Relaxed structures from a DFT study of a Si dangling bond (backed by two Si and one O) near the interface of HfO2/SiO2 on Si(001) (model 2)

They can include metastable forms and reference structures, such as a clean host or a free molecule. Learned potentials proposed many of the starting structures, and made any amorphous part.

A reaction's end (FH4Hf33O130Si122, net moment 1 μB), relaxed in r2SCAN:
290
Lattice="10.8885 0 0 0 10.8885 0 -0.2638 -0.329 39.0348" pbc="T T T"
O 7.947 7.979 0.183
O 2.739 8.059 0.241
O 2.66 2.568 0.338
Si 9.019 9.169 0.544
Si 7.349 1.621 0.624
Si 1.648 6.884 0.578
Si 1.569 1.416 0.723
Si 8.967 3.432 0.707
Si 6.835 6.873 0.666
Si 3.842 9.181 0.725
Si 3.741 3.705 0.782
Si 10.773 8.014 1.719
Si 5.458 2.516 1.841
Si 10.765 2.524 1.945
Si 8.022 5.23 1.897
Si 2.666 10.719 2.024
Si 8.087 10.752 2.028
Si 2.614 5.304 2.053
Si 5.363 8.025 2.068
Si 9.458 6.63 3.188
Si 1.214 9.329 3.248
Si 4.086 1.197 3.299
Si 1.201 3.934 3.33
Si 6.688 3.909 3.311
Si 9.512 1.141 3.377
Si 4.017 6.621 3.39
Si 6.694 9.427 3.387
Si 2.657 2.567 4.623
Si 8.108 7.995 4.617
Si 8.091 2.545 4.651
Si 5.358 5.243 4.717
Si 10.756 5.305 4.668
Si 2.598 8 4.651
Si 10.836 10.667 4.714
Si 5.342 10.747 4.752
Si 1.319 1.183 6.008
Si 9.421 3.919 6.03
Si 1.259 6.64 6.026
Si 6.742 6.636 6.01
Si 9.442 9.33 6.048
Si 3.955 9.353 6.042
Si 6.736 1.215 6.056
Si 3.981 3.903 6.059
Si 10.821 2.545 7.353
Si 5.373 2.563 7.415
Si 2.619 5.285 7.394
Si 8.072 5.28 7.396
Si 5.349 7.982 7.367
Si 10.804 7.981 7.409
Si 2.629 10.72 7.414
Si 8.078 10.714 7.394
Si 4.012 1.185 8.746
Si 9.453 1.198 8.735
Si 1.267 3.909 8.741
Si 6.71 9.335 8.737
Si 6.725 3.937 8.784
Si 3.988 6.641 8.765
Si 9.436 6.625 8.759
Si 1.264 9.352 8.773
Si 2.656 2.561 10.079
Si 8.132 2.586 10.12
Si 5.348 5.288 10.138
Si 10.778 5.251 10.107
Si 2.634 8.007 10.148
Si 8.074 7.985 10.113
Si 5.358 10.696 10.089
Si 10.755 10.691 10.108
Si 1.262 1.187 11.37
Si 6.755 1.173 11.388
Si 4.006 3.899 11.484
Si 1.225 6.618 11.458
Si 6.728 6.64 11.501
Si 9.397 9.339 11.515
Si 4.017 9.376 11.508
Si 9.469 3.941 11.563
Si 0.018 2.52 12.817
Si 5.436 2.498 12.763
Si 2.595 5.269 12.796
Si 8.032 10.746 12.843
Si 2.587 10.776 12.766
Si 8.045 5.294 12.93
Si 10.738 7.94 12.864
Si 5.418 8.035 12.874
Si 9.486 1.191 14.128
Si 3.964 1.255 14.102
Si 4.002 6.623 14.1
Si 1.268 9.356 14.095
Si 6.719 3.812 14.243
Si 1.363 3.851 14.245
Si 6.666 9.483 14.325
Si 9.345 6.687 14.368
Si 4.953 4.895 15.327
Si 3.378 3.119 15.439
Si 10.532 4.927 15.402
Si 2.811 8.169 15.375
Si 10.66 10.544 15.429
Si 4.877 10.541 15.546
Si 8.366 2.664 15.554
Si 8.279 8.461 15.701
O 9.404 3.869 15.924
O 3.876 9.294 15.918
O 9.537 9.471 16.006
H 5.257 5.246 16.745
O 0.437 5.344 16.74
O 2.09 7.466 16.653
O 5.059 0.401 16.999
O 8.011 1.903 16.953
O 3.796 2.714 17.016
O 7.569 8.323 17.191
Si 1.187 6.482 17.541
Si 4.657 1.681 17.915
F 1.029 2.083 18.039
O 0.025 7.369 18.226
H 1.892 2.067 18.392
Si 7.605 1.459 18.459
O 7.568 10.711 18.518
O 6.071 2.05 18.646
O 2.138 5.646 18.562
Si 7.583 9.099 18.623
O 3.551 1.5 19.147
O 3.875 7.478 19.107
O 8.9 8.616 19.442
O 4.209 10.002 19.432
O 6.335 8.525 19.52
O 8.644 2.039 19.562
Si 10.351 7.912 19.626
Si 3.072 6.214 19.735
Si 4.765 8.566 19.905
Si 3.638 0.348 20.269
O 4.19 5.199 20.267
O 0.582 8.791 20.324
O 10.476 3.821 20.591
O 9.969 6.607 20.581
Si 9.656 2.411 20.81
O 6.796 5.811 20.794
O 2.026 6.585 20.946
O 2.229 -0.105 20.972
O 10.731 1.16 21.015
Si 5.425 5.137 21.311
O 4.584 0.735 21.504
O 4.266 8.4 21.459
O 5.565 3.585 21.697
Hf 8.272 6.723 21.723
O 6.985 10.492 21.722
Hf 0.258 5.259 21.84
Hf 1.955 8.529 21.759
Si 1.013 0.563 21.944
O 8.783 2.468 22.191
O 9.124 8.663 22.24
Si 5.703 0.253 22.529
O 6.839 7.989 22.661
Si 7.725 9.388 22.67
O 0.679 10.039 22.72
O 9.208 5.461 22.838
O 5.087 5.789 22.818
O 1.67 1.608 22.938
O 0.577 7.385 23.004
O 0.011 3.738 23.087
O 2.056 5.046 23.151
O 6.107 1.52 23.469
Hf 5.414 3.54 23.637
Hf 4.935 7.742 23.645
O 2.932 8.222 23.562
O 5.405 10.02 23.697
Hf 9.127 3.347 23.931
Hf 1.638 3.216 24.143
Hf 10.372 8.893 24.066
O 8.17 10.1 24.055
O 3.695 2.791 24.324
O 7.21 4.009 24.286
Hf 1.965 6.585 24.497
O 8.953 7.756 25.008
Hf 6.707 0.386 25.232
O -0.109 2.431 25.225
O 3.829 6.549 25.19
O 8.28 1.875 25.276
O 6.159 7.515 25.304
O 0.655 5.246 25.37
O 0.097 10.282 25.441
O 0.663 7.853 25.647
O 5.223 4.348 25.873
O 9.108 4.497 25.933
Hf 9.973 6.357 26.14
O 5.847 1.934 26.161
O 2.069 3.366 26.16
Hf 9.82 0.851 26.295
Hf 3.925 2.687 26.435
Hf 7.185 3.595 26.405
Hf 7.487 8.556 26.492
O 5.732 10.017 26.451
O 8.231 10.481 26.543
Hf 5.173 6.264 26.763
Hf 0.241 3.726 27.037
O 3.316 0.89 27.196
Hf 1.231 9.465 27.177
O 3.106 8.725 27.289
O 6.86 5.231 27.536
O 8.953 7.544 27.511
O 9.735 2.345 27.691
O 0.058 0.065 27.9
O -0.149 5.573 27.882
O 6.234 7.757 27.872
Hf 4.524 10.071 28.144
O 3.822 6.11 28.242
O 7.252 2.792 28.309
O 3.862 3.383 28.342
O 1.123 2.701 28.528
O 0.756 8.067 28.513
O 6.468 10.069 29.1
Hf 2.837 1.722 29.154
Hf 2.733 7.615 29.244
O 2.362 10.226 29.182
Hf 9.929 7.129 29.312
O 4.644 0.829 29.375
Hf 10.485 1.384 29.453
Hf 7.172 4.485 29.529
O 8.611 0.722 29.617
Hf 6.616 1.26 29.563
O 8.883 5.436 29.75
O 4.421 8.571 29.671
Hf 6.372 8.079 29.929
Hf 4.108 4.663 30.004
O 5.904 5.987 29.997
O 8.514 8.38 30.109
O 5.671 3.161 30.267
O 1.429 1.24 30.519
O 2.693 5.957 30.505
O 2.907 3.169 30.823
O 10.491 10.418 30.792
O 10.466 2.846 31.045
O -0.162 6.447 31.017
O 1.866 8.208 31.052
Hf 1.625 10.178 31.18
Hf 8.513 10.282 31.236
O 7.851 3.805 31.378
O 7.031 1.094 31.501
Hf 9.698 4.719 31.578
O 6.747 9.207 31.68
Hf 1.364 2.704 32.029
O 3.377 10.411 32.043
O 4.934 4.692 32.143
Hf 1.562 6.523 32.244
Hf 6.159 2.847 32.324
O 0.81 4.579 32.482
O 5.417 7.381 32.548
O 1.11 0.71 32.913
O 4.735 1.581 32.925
Si 4.757 5.983 33.139
Si 6.178 8.71 33.125
O 8.854 10.327 33.21
Si 4.19 0.119 33.294
O 9.008 5.394 33.284
O 3.198 6.255 33.349
O 0.595 7.612 33.581
O 5.265 9.876 33.767
O 7.405 8.409 34.149
O 6.606 3.332 34.175
Si 1.657 0.902 34.425
O 1.583 2.602 34.374
O 5.627 5.765 34.474
O 3.143 0.326 34.558
Si 8.549 9.521 34.582
Si 9.252 5.154 34.85
O 10.192 3.815 34.995
Si 0.051 7.649 35.086
Si 6.417 4.55 35.196
O 9.916 8.902 35.216
Si 0.804 3.563 35.519
O 10.059 6.364 35.521
O 0.741 0.388 35.638
O 1.642 4.898 35.743
O 7.889 5 35.695
O 7.897 10.384 35.809
O 1.348 7.548 36.095
O 5.498 4.253 36.49
Si 1.94 6.166 36.73
O 0.733 2.66 36.858
O 3.558 6.177 36.915
Si 0.222 1.123 36.998
O 9.511 1.08 37.091
Si 8.341 -0.031 37.285
Si 4.689 5.178 37.535
O 7.11 0.665 38.105
O 1.155 5.874 38.136
O 8.986 9.637 38.163
O 0.846 0.445 38.318
H 9.08 3.492 38.357
O 5.758 6.051 38.377
O 3.93 4.106 38.453
H 4.209 9.446 38.553

A reaction's end (FH4Hf33O130Si122, net moment 1 μB), relaxed in r2SCAN:
290
Lattice="10.8885 0 0 0 10.8885 0 -0.2638 -0.329 39.0348" pbc="T T T"
O 7.892 8.018 0.182
O 2.675 8.108 0.222
O 2.598 2.604 0.339
Si 8.969 9.203 0.544
Si 7.297 1.654 0.601
Si 1.599 6.919 0.558
Si 1.511 1.448 0.724
Si 8.903 3.472 0.692
Si 6.785 6.909 0.666
Si 3.776 9.227 0.714
Si 3.688 3.736 0.773
Si 10.718 8.044 1.711
Si 5.4 2.546 1.832
Si 10.697 2.564 1.928
Si 7.963 5.266 1.897
Si 2.558 5.344 2.037
Si 2.604 10.756 2.03
Si 8.025 10.791 2.016
Si 5.298 8.066 2.052
Si 9.394 6.672 3.183
Si 1.144 9.369 3.246
Si 4.019 1.242 3.299
Si 6.618 3.95 3.305
Si 1.13 3.981 3.306
Si 9.44 1.189 3.367
Si 3.948 6.669 3.378
Si 6.622 9.472 3.371
Si 2.574 2.618 4.607
Si 8.017 2.588 4.646
Si 2.527 8.043 4.646
Si 8.033 8.041 4.603
Si 5.283 5.291 4.708
Si 10.688 5.344 4.658
Si 10.759 10.715 4.705
Si 5.273 10.787 4.745
Si 1.234 1.24 5.998
Si 3.889 3.96 6.043
Si 9.345 3.968 6.021
Si 1.182 6.683 6.016
Si 6.661 6.691 6
Si 3.88 9.402 6.036
Si 9.357 9.382 6.035
Si 6.658 1.261 6.05
Si 5.271 2.611 7.386
Si 10.733 2.596 7.357
Si 2.537 5.34 7.398
Si 7.988 5.329 7.379
Si 5.271 8.037 7.37
Si 10.719 8.027 7.385
Si 2.547 10.778 7.395
Si 7.995 10.76 7.395
Si 3.922 1.24 8.739
Si 9.356 1.25 8.741
Si 1.18 3.964 8.743
Si 6.611 3.99 8.743
Si 9.344 6.684 8.739
Si 1.175 9.407 8.735
Si 3.904 6.706 8.77
Si 6.621 9.396 8.751
Si 2.572 2.613 10.082
Si 7.976 2.63 10.091
Si 5.264 5.336 10.128
Si 10.678 5.317 10.091
Si 7.988 8.033 10.114
Si 2.548 8.101 10.132
Si 10.678 10.728 10.088
Si 5.261 10.767 10.103
Si 1.184 1.214 11.355
Si 6.619 1.249 11.439
Si 1.131 6.71 11.413
Si 3.932 3.949 11.484
Si 9.295 4.01 11.483
Si 6.634 6.689 11.499
Si 9.313 9.397 11.506
Si 3.913 9.471 11.533
Si 10.696 2.542 12.662
Si 2.511 5.354 12.724
Si 7.929 -0.098 12.836
Si 2.512 -0.004 12.849
Si 5.309 2.573 12.865
Si 7.941 5.34 12.942
Si 10.67 8.009 12.856
Si 5.311 8.085 12.855
Si 1.13 3.923 13.928
Si 9.361 1.266 14.105
Si 3.881 6.685 14.081
Si 1.188 9.416 14.12
Si 3.828 1.398 14.285
Si 6.619 3.902 14.327
Si 9.293 6.724 14.342
Si 6.579 9.503 14.306
Si 10.497 4.945 15.345
Si 4.867 5.055 15.399
Si 2.746 8.238 15.396
Si 10.539 10.603 15.386
Si 8.307 2.728 15.605
Si 4.854 10.587 15.593
Si 8.223 8.47 15.668
Si 3.524 3.174 15.908
O 3.82 9.357 15.921
O 9.384 3.912 15.954
O 9.443 9.53 15.955
H 2.201 3.282 16.564
O 0.558 5.343 16.586
F 0.31 0.395 16.678
H 5.277 5.589 16.729
O 2.098 7.527 16.705
O 8.036 1.911 16.996
O 5.213 0.291 17.079
O 4.61 2.816 17.126
O 7.6 8.241 17.178
Si 1.233 6.44 17.508
Si 4.959 1.572 18.062
O 0.02 7.232 18.218
Si 7.831 1.334 18.508
O 2.191 5.594 18.515
O 7.873 10.59 18.479
Si 7.667 8.998 18.618
O 6.315 1.76 18.927
O 3.712 1.455 19.136
O 3.955 7.385 19.08
O 4.184 9.911 19.405
O 8.909 1.952 19.531
O 8.907 8.402 19.488
O 6.37 8.531 19.495
Si 10.41 7.793 19.634
Si 3.133 6.133 19.703
Si 4.802 8.505 19.878
Si 3.697 0.294 20.244
O 4.247 5.119 20.251
O 0.638 8.704 20.296
O 10.633 3.76 20.601
O 10.069 6.503 20.613
Si 9.805 2.363 20.84
O 6.855 5.759 20.786
O 2.094 6.508 20.922
O 2.299 -0.153 20.976
O -0.041 1.107 21.082
Si 5.482 5.078 21.298
O 4.32 8.327 21.436
O 4.656 0.637 21.485
O 5.63 3.527 21.691
Hf 8.345 6.658 21.714
Hf 2.026 8.457 21.739
O 7.073 10.434 21.723
Hf 0.356 5.206 21.869
Si 1.125 0.494 21.993
O 8.863 2.441 22.171
O 9.2 8.599 22.253
Si 5.777 0.186 22.514
O 6.91 7.924 22.649
Si 7.797 9.323 22.675
O 0.776 9.955 22.729
O 9.27 5.395 22.845
O 5.144 5.731 22.806
O 1.771 1.519 23.013
O 0.651 7.315 23.001
O 0.088 3.67 23.101
O 2.133 4.99 23.171
O 6.162 1.459 23.457
O 3.001 8.155 23.544
Hf 5.478 3.484 23.629
Hf 5.003 7.683 23.633
O 5.477 9.952 23.683
Hf 9.189 3.308 23.926
Hf 10.443 8.833 24.069
O 8.226 10.033 24.067
Hf 1.706 3.159 24.167
O 3.763 2.757 24.341
O 7.266 3.961 24.285
Hf 2.034 6.538 24.506
O 9.016 7.701 25.004
Hf 6.759 0.338 25.226
O -0.05 2.386 25.24
O 3.897 6.506 25.196
O 8.336 1.828 25.263
O 6.223 7.464 25.298
O 0.715 5.202 25.379
O 0.144 10.236 25.445
O 0.725 7.807 25.645
O 5.288 4.308 25.889
O 9.166 4.453 25.929
Hf 10.031 6.311 26.142
O 5.907 1.892 26.154
O 2.128 3.322 26.177
Hf 9.866 0.809 26.295
Hf 3.991 2.654 26.446
Hf 7.246 3.554 26.408
O 5.777 9.976 26.444
Hf 7.546 8.514 26.479
O 8.276 10.441 26.547
Hf 5.234 6.225 26.769
Hf 0.288 3.683 27.04
O 3.375 0.855 27.205
Hf 1.274 9.431 27.186
O 3.149 8.695 27.29
O 6.928 5.197 27.537
O 9.008 7.51 27.505
O 9.769 2.309 27.691
O 0.092 0.028 27.907
O -0.107 5.529 27.89
O 6.293 7.724 27.867
Hf 4.567 10.044 28.136
O 3.871 6.079 28.244
O 7.28 2.757 28.316
O 3.906 3.35 28.353
O 1.16 2.659 28.531
O 0.799 8.027 28.513
O 6.508 10.044 29.099
Hf 2.876 1.691 29.162
Hf 2.776 7.585 29.245
O 2.39 10.193 29.181
Hf 9.966 7.095 29.31
O 4.677 0.79 29.391
Hf 10.518 1.352 29.455
Hf 7.207 4.453 29.533
O 8.642 0.699 29.631
Hf 6.645 1.231 29.574
O 4.464 8.544 29.665
O 8.917 5.404 29.754
Hf 6.415 8.05 29.921
Hf 4.143 4.636 30.01
O 5.944 5.958 29.997
O 8.552 8.35 30.106
O 5.703 3.134 30.278
O 1.463 1.21 30.523
O 2.724 5.928 30.508
O 2.937 3.142 30.826
O 10.521 10.386 30.797
O 10.499 2.821 31.042
O -0.131 6.42 31.018
O 1.907 8.18 31.052
Hf 1.652 10.148 31.181
Hf 8.542 10.253 31.238
O 7.883 3.773 31.384
O 7.053 1.066 31.512
Hf 9.727 4.693 31.581
O 6.777 9.174 31.678
Hf 1.392 2.68 32.029
O 4.961 4.673 32.147
O 3.397 10.393 32.05
Hf 1.586 6.502 32.245
Hf 6.186 2.823 32.332
O 0.834 4.555 32.486
O 5.426 7.364 32.554
O 1.13 0.692 32.918
O 4.752 1.566 32.931
Si 4.775 5.963 33.143
Si 6.194 8.69 33.122
O 8.868 10.315 33.211
Si 4.208 0.104 33.3
O 9.015 5.386 33.274
O 3.214 6.226 33.357
O 0.602 7.604 33.566
O 5.288 9.863 33.765
O 6.614 3.313 34.19
O 7.418 8.393 34.151
Si 1.672 0.888 34.431
O 1.6 2.589 34.378
O 5.642 5.751 34.479
O 3.158 0.31 34.565
Si 8.554 9.513 34.582
Si 9.259 5.145 34.841
O 10.201 3.806 34.976
Si 0.054 7.645 35.07
Si 6.428 4.536 35.205
O 9.922 8.898 35.217
Si 0.81 3.557 35.509
O 10.066 6.358 35.507
O 0.748 0.383 35.644
O 1.641 4.895 35.739
O 7.902 4.986 35.696
O 7.888 10.382 35.798
O 1.351 7.551 36.077
O 5.503 4.253 36.502
Si 1.931 6.17 36.718
O 0.726 2.662 36.853
O 3.548 6.184 36.905
Si 0.206 1.128 36.988
O 9.492 1.095 37.065
Si 8.317 -0.008 37.271
Si 4.673 5.182 37.528
O 7.083 0.698 38.081
O 1.132 5.892 38.121
O 8.952 9.668 38.166
O 0.806 0.457 38.323
H 9.012 3.537 38.342
O 3.897 4.115 38.44
O 5.728 6.064 38.377
H 4.141 9.507 38.548

A reaction's end (FH4Hf33O130Si122, net moment 1 μB), relaxed in r2SCAN:
290
Lattice="10.8885 0 0 0 10.8885 0 -0.2638 -0.329 39.0348" pbc="T T T"
O 7.947 7.983 0.18
O 2.738 8.063 0.236
O 2.659 2.572 0.336
Si 9.018 9.173 0.544
Si 7.348 1.625 0.623
Si 1.648 6.888 0.577
Si 1.568 1.421 0.724
Si 8.967 3.436 0.706
Si 6.835 6.878 0.665
Si 3.84 9.185 0.723
Si 3.74 3.708 0.781
Si 10.773 8.018 1.718
Si 5.457 2.52 1.84
Si 10.764 2.529 1.945
Si 8.022 5.235 1.896
Si 2.666 10.723 2.024
Si 8.087 10.756 2.027
Si 2.614 5.309 2.052
Si 5.362 8.03 2.067
Si 9.457 6.635 3.188
Si 1.213 9.333 3.248
Si 4.086 1.201 3.299
Si 1.201 3.939 3.329
Si 6.688 3.914 3.31
Si 9.511 1.145 3.376
Si 4.016 6.626 3.389
Si 6.693 9.431 3.386
Si 2.656 2.572 4.622
Si 8.107 8 4.617
Si 8.09 2.55 4.65
Si 5.358 5.248 4.716
Si 10.756 5.31 4.668
Si 2.598 8.005 4.65
Si 10.835 10.672 4.713
Si 5.342 10.752 4.752
Si 1.318 1.188 6.007
Si 9.421 3.924 6.029
Si 1.259 6.645 6.026
Si 6.741 6.641 6.008
Si 9.441 9.335 6.048
Si 3.955 9.358 6.042
Si 6.736 1.22 6.055
Si 3.981 3.909 6.058
Si 5.373 2.569 7.413
Si 10.821 2.55 7.353
Si 2.619 5.291 7.395
Si 8.072 5.285 7.394
Si 5.349 7.987 7.368
Si 10.804 7.986 7.408
Si 2.627 10.725 7.412
Si 8.078 10.72 7.395
Si 4.01 1.19 8.743
Si 9.453 1.204 8.735
Si 1.267 3.915 8.741
Si 6.71 9.341 8.738
Si 6.725 3.944 8.783
Si 3.989 6.646 8.766
Si 9.435 6.63 8.758
Si 1.264 9.357 8.772
Si 2.657 2.566 10.078
Si 8.131 2.592 10.12
Si 5.35 5.294 10.14
Si 10.778 5.259 10.106
Si 2.635 8.013 10.148
Si 8.075 7.989 10.114
Si 5.354 10.703 10.087
Si 10.756 10.695 10.107
Si 1.264 1.19 11.367
Si 6.751 1.18 11.384
Si 4.008 3.903 11.484
Si 1.225 6.625 11.457
Si 6.729 6.647 11.505
Si 9.398 9.343 11.515
Si 4.018 9.382 11.51
Si 9.469 3.948 11.561
Si 2.587 -0.107 12.769
Si 0.018 2.525 12.808
Si 5.436 2.501 12.766
Si 2.598 5.277 12.791
Si 8.025 10.75 12.835
Si 8.048 5.302 12.935
Si 10.744 7.95 12.868
Si 5.42 8.044 12.878
Si 9.48 1.195 14.11
Si 3.964 1.259 14.107
Si 3.997 6.635 14.099
Si 1.265 9.369 14.105
Si 6.717 3.82 14.246
Si 1.366 3.854 14.235
Si 6.664 9.497 14.331
Si 9.349 6.699 14.373
Si 4.949 4.907 15.326
Si 3.382 3.125 15.441
Si 10.536 4.928 15.392
Si 2.808 8.178 15.384
Si 10.657 10.566 15.426
Si 8.368 2.664 15.545
Si 4.871 10.55 15.563
Si 8.286 8.48 15.701
O 9.411 3.865 15.916
O 3.885 9.29 15.925
O 9.54 9.492 16.019
O 0.452 5.313 16.738
H 5.254 5.259 16.743
O 2.089 7.451 16.65
O 8.043 1.89 16.945
O 5.048 0.411 17.013
O 3.793 2.726 17.012
O 7.568 8.332 17.189
Si 1.187 6.466 17.533
Si 4.643 1.699 17.928
O 0.004 7.337 18.211
F 1.301 10.394 18.295
Si 7.604 1.465 18.448
O 7.562 10.715 18.528
O 6.086 2.079 18.616
O 2.13 5.646 18.574
Si 7.577 9.104 18.62
H 1.035 9.87 19.041
O 3.875 7.48 19.109
O 3.601 1.527 19.188
O 8.898 8.612 19.436
O 4.215 10 19.449
O 6.338 8.519 19.524
O 8.65 2.037 19.557
Si 10.342 7.897 19.605
Si 3.07 6.22 19.737
Si 4.768 8.566 19.909
O 0.592 8.818 20.249
Si 3.638 0.357 20.266
O 4.181 5.208 20.286
O 10.471 3.819 20.588
O 9.982 6.617 20.59
Si 9.651 2.408 20.812
O 6.796 5.809 20.8
O 2.017 6.607 20.944
O 2.235 -0.12 20.991
O 10.738 1.163 21.009
Si 5.422 5.138 21.318
O 4.565 0.716 21.533
O 4.269 8.386 21.466
O 5.564 3.585 21.7
Hf 8.272 6.724 21.724
O 6.981 10.487 21.723
Hf 0.258 5.254 21.84
Hf 1.965 8.533 21.771
Si 1.015 0.563 21.946
O 8.783 2.461 22.194
O 9.126 8.661 22.232
Si 5.7 0.245 22.534
O 6.846 7.986 22.669
Si 7.73 9.389 22.668
O 0.665 10.031 22.705
O 9.213 5.462 22.836
O 5.091 5.789 22.827
O 1.662 1.599 22.954
O 0.579 7.395 23
O 0.012 3.731 23.084
O 2.051 5.05 23.146
O 6.113 1.513 23.471
Hf 5.418 3.527 23.638
Hf 4.939 7.739 23.647
O 2.931 8.231 23.559
O 5.42 10.011 23.71
Hf 9.129 3.344 23.934
O 8.19 10.105 24.047
Hf 1.638 3.217 24.145
Hf 10.364 8.898 24.069
O 3.693 2.791 24.324
O 7.212 4.006 24.286
Hf 1.96 6.588 24.495
O 8.95 7.755 25.01
Hf 6.712 0.381 25.233
O -0.108 2.433 25.228
O 3.824 6.555 25.189
O 8.283 1.873 25.278
O 6.16 7.511 25.309
O 0.655 5.247 25.366
O 0.103 10.285 25.438
O 0.66 7.854 25.645
O 5.222 4.346 25.872
O 9.109 4.497 25.934
Hf 9.972 6.356 26.141
O 5.848 1.932 26.154
O 2.07 3.369 26.161
Hf 9.822 0.85 26.296
Hf 3.925 2.683 26.435
Hf 7.184 3.594 26.405
Hf 7.483 8.552 26.502
O 5.737 10.016 26.456
O 8.236 10.474 26.54
Hf 5.169 6.26 26.764
Hf 0.242 3.725 27.04
O 3.315 0.886 27.195
Hf 1.234 9.466 27.179
O 3.107 8.721 27.291
O 6.858 5.229 27.536
O 8.95 7.538 27.514
O 9.736 2.344 27.692
O 0.058 0.064 27.901
O -0.146 5.572 27.881
O 6.228 7.753 27.878
Hf 4.525 10.065 28.147
O 3.819 6.104 28.241
O 7.25 2.788 28.308
O 3.863 3.377 28.342
O 1.124 2.698 28.529
O 0.755 8.067 28.512
O 6.468 10.064 29.104
Hf 2.836 1.717 29.155
Hf 2.731 7.61 29.244
O 2.362 10.227 29.181
Hf 9.928 7.128 29.315
O 4.645 0.826 29.373
Hf 10.484 1.382 29.455
Hf 7.172 4.482 29.529
O 8.611 0.718 29.614
Hf 6.617 1.257 29.563
O 8.883 5.433 29.748
O 4.418 8.567 29.675
Hf 6.368 8.073 29.939
Hf 4.107 4.657 30.005
O 5.903 5.981 29.998
O 8.512 8.375 30.113
O 5.672 3.157 30.268
O 1.429 1.237 30.52
O 2.693 5.953 30.505
O 2.908 3.164 30.824
O 10.491 10.415 30.791
O 10.466 2.843 31.046
O -0.161 6.445 31.016
O 1.865 8.206 31.05
Hf 1.623 10.175 31.182
Hf 8.512 10.281 31.237
O 7.851 3.804 31.378
O 7.035 1.093 31.5
Hf 9.699 4.717 31.578
O 6.745 9.211 31.682
Hf 1.364 2.701 32.031
O 3.376 10.409 32.043
O 4.934 4.688 32.143
Hf 1.563 6.522 32.245
Hf 6.16 2.844 32.325
O 0.811 4.577 32.48
O 5.426 7.377 32.538
O 1.11 0.707 32.913
O 4.74 1.574 32.925
Si 4.761 5.982 33.135
Si 6.179 8.707 33.126
O 8.854 10.326 33.21
Si 4.19 0.114 33.295
O 9.008 5.395 33.282
O 3.203 6.26 33.345
O 0.595 7.612 33.58
O 5.26 9.867 33.769
O 7.407 8.408 34.148
O 6.605 3.333 34.175
Si 1.656 0.901 34.426
O 1.583 2.601 34.372
O 5.63 5.767 34.47
O 3.143 0.325 34.558
Si 8.55 9.521 34.583
Si 9.253 5.154 34.849
O 10.194 3.816 34.991
Si 0.052 7.65 35.085
Si 6.418 4.552 35.195
O 9.918 8.903 35.214
Si 0.805 3.564 35.518
O 10.06 6.365 35.518
O 0.741 0.388 35.639
O 1.642 4.9 35.74
O 7.89 5 35.693
O 7.896 10.384 35.807
O 1.349 7.549 36.093
O 5.497 4.256 36.488
Si 1.941 6.168 36.73
O 0.733 2.662 36.856
O 3.559 6.179 36.913
Si 0.221 1.125 36.998
O 9.509 1.083 37.086
Si 8.34 -0.028 37.285
Si 4.689 5.181 37.535
O 7.109 0.669 38.103
O 1.155 5.876 38.135
O 8.986 9.64 38.161
O 0.844 0.449 38.319
H 9.079 3.496 38.356
O 5.759 6.054 38.376
O 3.929 4.109 38.451
H 4.207 9.451 38.55
